DFT results

Im-3m Nb(110) on Pm-3m RbHgF3(110) by r2SCAN+rVV10 (remark: this method failed a lab check: work of separation) => work per unit area to separate the interface into two free surfaces 3.50 J/m2
bilayer with GeH on top of PtSTe by r2SCAN+rVV10 with HSE06 band edges => conduction-band edge of GeH above that of PtSTe 0.556 eV
GaN–a-La0.9Nb0.1O1.6 interface by dielectric-dependent PBE0 (remark: a learned potential made the glass) => computed band-gap energy of the gate insulator 5.096 eV
AlSb0.3125As0.6875–AlSb0.6875As0.3125 heterointerface (substrate: InP(001)) by HSE06 + SOC => conduction-band edge of AlSb0.6875As0.3125 above that of AlSb0.3125As0.6875 0.119 eV, valence-band edge of AlSb0.3125As0.6875 above that of AlSb0.6875As0.3125 -0.318 eV, computed energy gap of AlSb0.3125As0.6875 1.523 eV, computed energy gap of AlSb0.6875As0.3125 1.324 eV
Au5Sn on AlN(0001) by r2SCAN with HSE06 band edges (remark: this method failed its lab check) => electron barrier height 2.36 eV, hole barrier height 3.25 eV
Pna21 ZnSiN2(120) on P63/mmc LiNbO2(0001) by r2SCAN+rVV10 with HSE06 band edges => valence-band edge of ZnSiN2 above that of LiNbO2 -3.44 eV, conduction-band edge of ZnSiN2 above that of LiNbO2 -0.92 eV
Pt3Pb–4H-SiC(000-1) interface by r2SCAN with HSE06 band edges (remark: this method failed its lab check) => electron barrier height 0.86 eV, hole barrier height 2.28 eV
Ta3W on a-HfSiO4 by r2SCAN with HSE06 band edges (remark: a learned potential made the glass; doubtful) => hole barrier height 4.587 eV
rhombohedral ZnPtF6(01-12)/α-B6O(0001) by r2SCAN+rVV10 with HSE06 band edges => valence-band edge of ZnPtF6 above that of B6O -0.05 eV, conduction-band edge of ZnPtF6 above that of B6O 1.42 eV
crystalline HfMoN2 on amorphous HfSiO4 with 4.5 O/nm² between them by r2SCAN (remark: a learned potential made the glass; this method failed its lab check) => effective metal work function 4.747 eV
Pt dopant on the interfacial Ti site of the TiN(001)/InP(001) contact, incorporated dose: 1.43x10^14 at/cm2 by r2SCAN (remark: the contact is strongly strained; an idealized interface; this method failed its lab check on Si and Ge) => energy of the dopant on an interfacial Ti site with respect to the main interface site 0.00 eV, E(Ti site, 1st atomic layer of TiN) − E(main interface site) 2.14 eV, energy at the Ti site in bulk TiN relative to the main interface site 4.22 eV
Al0.625Ga0.375As0.8125P0.1875/In0.3125Al0.6875As0.5P0.5 on GaAs(001) by HSE06 + SOC => conduction-band edge of In0.3125Al0.6875As0.5P0.5 above that of Al0.625Ga0.375As0.8125P0.1875 -0.056 eV, valence-band edge of Al0.625Ga0.375As0.8125P0.1875 above that of In0.3125Al0.6875As0.5P0.5 0.116 eV, computed energy gap of Al0.625Ga0.375As0.8125P0.1875 1.923 eV, computed energy gap of In0.3125Al0.6875As0.5P0.5 1.983 eV
GaN–a-Al0.5Y0.5O1.09N0.27 interface by r2SCAN with hybrid band edges (remark: a learned potential made the glass; this method failed a lab check: barrier for electrons) => conduction-band edge of Al0.5Y0.5O1.09N0.27 above that of GaN 1.569 eV
rhombohedral KLaO2(10-14) contacted by cubic SrMg(100) by r2SCAN+rVV10 with HSE06 band edges (remark: this method failed a lab check: a barrier's change between two metals on one substrate) => electron barrier height 1.40 eV, hole barrier height 3.73 eV
L12-ordered CuAu3(100) on top of rhombohedral InSe(0001) by r2SCAN+rVV10 => closest atomic contact across the interface 2.55 Å, interface dipole (ID) 0.54 eV
orthorhombic AlGaN2(010) [wurtzite (10-10)] on top of tetragonal MnF2(100) by r2SCAN+rVV10 => work per unit area to separate the interface into two free surfaces 1.83 J/m2, closest atomic contact across the interface 1.88 Å, interface dipole (ID) -1.29 eV